Computed values

| Compound | Symmetry | System | Functional | net moment change per monovacancy (ΔM_vac) [μB] |
|---|---|---|---|---|
| As1 In1 Mg1 Te1 | Pca21 | neutral vacant Te site (Va_Te) | r2SCAN+rVV10 | 0.00 |